{"compound": "aqueous conversion of [Fe(C2H8N2)3]³⁺ (octahedral, doublet, ligand bound by 6 amine N) to [Fe(C2H8N2)2(C2H9N2)(OH)]³⁺ (octahedral, doublet, ligand bound by 5 amine N, protonated at amine N)", "system": "balanced by liquid water; ligand, in any protonation state: ethylenediamine", "method": "r2SCAN-D4/SMD//B3LYP-D4 with no outer waters", "remark": "not checked against measurements", "standard Gibbs free energy change at 25 °C [kJ mol⁻¹]": 22.0}
{"compound": "distorted cubic TaN(100) without adsorbates", "system": "C atom (bonded to 3 H and C; one of 6 alike) of intact adsorbed SiH2(NHtBu)2, surface concentration Γ = 0.65 nm⁻²", "method": "r2SCAN ΔSCF on r2SCAN+rVV10 geometries", "remark": "its lab check passed, but had no case like this; the thin slab distorts; the surface is metastable, as it has a lower form; the slab is probably too thin, so it may be 0.4 eV off; the hole is probably overscreened in this small cell", "C 1s binding energy (referenced to the Fermi level, calibrated to one measured line) [eV]": 286.29}
{"compound": "the reaction Rh(Me-amd)(CO)2* → Rh(CH3NC(CH3)NCH2)(CO)2* + H* on Rh(111) precovered with 1.9 Me-amd per nm²", "system": "1.57 nm² cell, Me-amd: N,N'-dimethylacetamidinate", "method": "optB88-vdW//rev-vdW-DF2", "remark": "the same calculation in rev-vdW-DF2 missed its lab check on clean surfaces' barriers", "reaction barrier measured from the adsorbed reactant [eV]": 0.84, "apparent activation energy relative to the gas-phase reactant [eV]": -2.60}
{"compound": "bare RuAl(110)", "system": "ordered monolayer of the carboxylic acid C11H5F17O2 (R-COOH → RCOO* + ½ H2, R = 1H,1H,2H,2H-perfluorodecyl), 2.66 molecules per nm², 1 per cell", "method": "rev-vdW-DF2", "remark": "this kind of calculation missed its lab check; r2SCAN+rVV10's magnetism here may be an artefact", "d_SAM (top uncoated-surface atom to top adsorbate atom, excl. H) [Å]": 12.5}
{"compound": "gas-phase dissociation CuCp(OH) → Cu(OH) + Cp", "method": "CCSD(T)//ωB97X-D3(BJ)", "remark": "not checked against measurements", "bond dissociation energy (BDE) at 0 K [eV]": 2.25}
{"compound": "WC", "space_group": "P-6m2", "system": "hafnium diffusing by the vacancy mechanism, substitutional on the W site, paired with V_W", "method": "r2SCAN meta-GGA", "Bader charge of Hf in the lowest-energy configuration [e]": 1.93, "μ(Hf) in the lowest-energy state [μB]": 0, "relaxation volume in the lowest-energy state [Å3]": 1.9, "closest Hf-C contact in the lowest-energy structure [Å]": 2.22, "closest Hf-W contact in the lowest-energy structure [Å]": 2.84}
{"compound": "excess boron atom in a-TaN", "system": "single cell, lowest-energy configuration, local environment Ta (2.13, 2.14, 2.20, 2.27, 2.31, 2.42 Å), no ZPE", "method": "PBEsol on rescaled r2SCAN geometries", "remark": "not checked against measurements; the glass itself settled at a site, which makes this unsure; a most stable site has a host atom moved to another place, and a lower one may have been missed; a learned potential made the glass", "per-atom solution energy at the ground-state site, relative to α-rhombohedral boron [eV]": -0.71}
{"compound": "layered hexagonal (held flat) GaN with Fe on 4.17% of the cation sites", "system": "stress-free, one quasi-random Ga46Fe2N48 cell", "method": "HSE06 on r2SCAN+rVV10 geometries", "remark": "not checked against measurements", "VBM position with the wurtzite VBM as zero, anion-aligned [eV]": 0.40, "conduction-band offset relative to the wurtzite phase, aligned at the anions [eV]": 0.00}
{"compound": "Cl-adsorbed ZrN(100) (θ = 14.3 Cl/nm², initially adsorbate-free surface)", "system": "removal of one surface atom as ZrCl3(g), 0.84 nm² surface cell", "method": "r2SCAN+rVV10", "remark": "not checked against measurements; a rebuilt layer, which a real surface needn't reach; an upper bound; its electronic state is in doubt; the slab may be too thin; this coverage is unstable against its neighbours, or a lower structure was missed", "removal energy at the easiest site found, with any ligands taken from the surface [eV]": 2.78}
{"compound": "a-Ga-Zn-O (cation ratio Ga:Zn = 5:1)", "system": "Ga atom (bonded to 4 O; 2.85 Å from the defect) at interstitial H (charge -1; as H on metal; nearest metals Ga at 1.5 Å, Ga at 2.5 Å, Ga at 2.8 Å, Ga at 2.9 Å and Ga at 2.9 Å)", "method": "r2SCAN meta-GGA", "remark": "such values missed their lab check; a learned potential made the glass; usually not the lowest form at this charge; includes a lasting rearrangement of the glass", "⁷¹Ga quadrupole coupling constant (C_Q) [MHz]": -22.0, "asymmetry ηQ of the quadrupole coupling tensor": 0.89}
{"compound": "gaseous P(NH2)(NHtBu)2⁺", "system": "doublet, cation of: aminobis(tert-butylamino)phosphine", "method": "ωB97X-D3(BJ)", "ZPE [eV]": 8.374}
{"compound": "interstitial H near the interface of Hf0.5Zr0.5O2/SiO2 on Si(001)", "system": "2.3 Å into the amorphous Hf0.5Zr0.5O2 from interface 2, the first interface of SiO2 with Hf0.5Zr0.5O2, bonded to 1 O at charge +1, bonded to 2 Hf at charge -1, Fermi level at the VBM of Si, against H2 molecules", "method": "r2SCAN meta-GGA", "remark": "one site in one model; not checked against measurements", "formation energy (q = -1) [eV]": 0.47}
{"compound": "reaction Ru(CH2CHCHCH2)(PhEt)* → Ru(cyclo[C(CHCH3)CHCHCHCHCH])(CH2CHCHCH2)* + H* on Ru(0001) precovered with 7.5 NH per nm²", "system": "1.59 nm² cell, PhEt: ethylbenzene", "method": "r2SCAN+rVV10//rev-vdW-DF2", "remark": "the same calculation in rev-vdW-DF2 missed its lab check on clean surfaces' barriers; an adsorbate's ring lies on the surface, and has nearly left its metal; the layer has a lower arrangement that the search missed", "reaction barrier measured from the adsorbed reactant [eV]": 0.54}
{"compound": "tetragonal TiPbO3", "space_group": "P4mm", "system": "substitutional vanadium on the titanium site", "method": "DD-RSH-CAM", "remark": "this method missed its lab check on levels", "no-phonon line energy for hole trapping by the defect in charge state -1 [eV]": 2.16, "relaxation energy for hole capture in charge state -1 [eV]": 1.42, "average phonon energy ⟨ħω⟩ for hole trapping at a defect of charge -1 [meV]": 76, "lower-bound estimate of the Huang–Rhys parameter S for hole trapping in charge state -1": 18.5, "classical energy barrier for hole capture by multiphonon emission at charge -1 [eV]": 0.10}
{"compound": "reaction AlH3(N(CH3)3)* → AlH2(N(CH3)3)* + H* on Al/Ni-terminated NiAl(110) precovered with 1.2 iPr-dad per nm²", "system": "1.64 nm² cell, iPr-dad: 1,4-diisopropyl-1,4-diazabutadiene", "method": "rev-vdW-DF2", "Al–H distance in the transition state, breaking bond [Å]": 2.40, "modulus of the imaginary harmonic frequency of the transition structure on a rigid slab [cm⁻¹]": 375, "transition-state net Bader charge of the adsorbate [e]": 0.34, "zero-point energy correction to the forward activation energy [eV]": -0.05}
{"compound": "zincblende Si0.5Ge0.5", "system": "substitutional tungsten on the silicon site, an ordered alloy, charge 0, spin 1, about Td symmetry, nucleus: Si with 4 Ge at 2.40 Å, 3.95 Å from the atom with the most spin, mean of 12 alike", "method": "r2SCAN on HSE06 geometries", "∫(ρ↑ − ρ↓) dV over the atom's Voronoi cell [electrons]": 0.020}
{"compound": "amorphous In3GaZn2O8 with an amorphous HfO2 overlayer", "system": "O atom (bonded to 3 Hf at 2.00 to 2.10 Å; 2.3 Å from the defect's centre; 3.2 Å into the amorphous HfO2 from the interface) at an O vacancy (charge +2; 5.5 Å into the amorphous HfO2 from the interface) in a stack", "method": "PBEsol ΔSCF on HSE06 geometries", "remark": "atoms' shifts narrowly missed their lab check; one small model of the interface; includes a wider rearrangement of the stack; atoms move off their sites; not converged with the cell's size", "O 1s binding energy shift relative to the average inside the defect-free amorphous HfO2 [eV]": 0.26, "initial-state contribution to the O 1s core-level shift relative to the mean line position inside defect-free amorphous HfO2 [eV]": 0.17}
{"compound": "HBr/GaAs(110) (4.4 molecules nm⁻² adsorbed on the clean surface)", "system": "removal of one surface atom as GaBr3(g), 1.35 nm² surface cell", "method": "r2SCAN+rVV10", "remark": "not checked against measurements; an upper bound", "removal energy at the easiest site found, with any ligands taken from the surface [eV]": 3.80}
{"compound": "1T-HfS2", "space_group": "P-3m1", "system": "substitutional boron on the sulfur site, dopant-favourable growth limit, (Δμ_B, Δμ_S) = (-0.16, -1.23) eV with respect to the elements", "method": "r2SCAN+rVV10 with HSE06 band edges", "remark": "not checked against measurements", "formation energy for EF in the middle of the band gap [eV]": 3.95}
{"compound": "aqueous cleavage of the Si-Si bond of Si(OH)3-SiH2PH2 (a cluster model of phosphorus-doped silicon) by HF", "system": "3 added explicit waters, c(etchant) = 1 mol/L, along the associative path", "method": "PBE0-D3(BJ)/SMD//B3LYP-D4", "remark": "this method missed its lab check", "Gibbs free energy of association of the separated reactants into the reactant complex at 25 °C [kJ mol⁻¹]": 16.2, "ΔG_TS1 relative to the sum of the isolated reactants (Si–F bond making, T = 25 °C) [kJ mol⁻¹]": 56.4, "free energy of intermediate 1 (adduct) at 25 °C with respect to the separated reactants [kJ mol⁻¹]": 37.9, "ΔG_TS2 (Si-Si breaking, T = 25 °C, relative to the free reactants) [kJ mol⁻¹]": 72.6, "G(INT2) − G(separated reactants) at 25 °C (bond broken, new group on the center) [kJ mol⁻¹]": 51.8, "free energy of the H-transfer transition state TS3 relative to the isolated reactants at 25 °C [kJ mol⁻¹]": 50.0}
{"compound": "pristine α-quartz SiO2(0001) reconstructed to close the surface with siloxane bridges", "system": "reaction N2H4 → NHNH2* + H* (dissociative adsorption), 1.44 nm² supercell", "method": "r2SCAN+rVV10", "remark": "the saddle covers only part of the step; the saddle may be that of another motion", "saddle-point distance R(H···O) of the bond formed in the reaction [Å]": 0.98, "saddle-point distance R(N···Si) of the bond formed in the reaction [Å]": 1.75, "TS bond length of the scissile H-N bond [Å]": 2.36, "TS bond length of the scissile O-Si bond [Å]": 1.96, "lower bound on the imaginary barrier frequency ω‡ [cm⁻¹]": 219}
{"compound": "a-Ga-Zn-O (cation ratio Ga:Zn = 1:1)", "system": "Ga atom (neighbours O at 1.83, 1.84 and 1.85 Å; H at 1.66 Å; nearest metal Ga at 3.05 Å; 1.66 Å from the defect) at an O vacancy holding one H (charge 0; as H on metal; the missing O was bonded to 3 Ga; nearest metals Ga at 1.6 Å, Ga at 2.0 Å, Ga at 2.1 Å, Zn at 3.2 Å and Zn at 3.3 Å)", "method": "r2SCAN meta-GGA", "remark": "a learned potential made the glass; it may ionize in a larger cell; this form is never the stable one in HSE06", "s-orbital spin population in the atom's PAW sphere [electrons]": 0.032, "p spin population ρp inside the atom's PAW sphere [electrons]": 0.049, "d-projected spin population within the atomic PAW sphere [electrons]": 0.011}
{"compound": "(0001) face of bare titanium", "system": "ordered monolayer of the phosphonic acid C18H39O3P (R-PO(OH)2 → RPO3H* + ½ H2, R = octadecyl), grafting density 3.37 molecules/nm², 1 per simulation cell", "method": "r2SCAN+rVV10 on rev-vdW-DF2 geometries", "remark": "not checked against measurements; r2SCAN+rVV10's magnetism here may be an artefact; a packing with broken molecules is lower, so the layer may not last; without spin, though the layer may be magnetic", "reaction energy per molecule relative to the uncoated surface and gas-phase molecules (negative = favorable) [eV]": -5.60}
{"compound": "reaction Pt(CH3)3(Cp)* → Pt(cyclo[CCHCHCHCH])(CH3)3* + H* on Pt(111)", "method": "harmonic transition-state theory on RPBE//rev-vdW-DF2", "remark": "the barrier may be too low, as DFT didn't follow the whole path", "log10 of the reactive sticking probability at 300 °C": -11.8}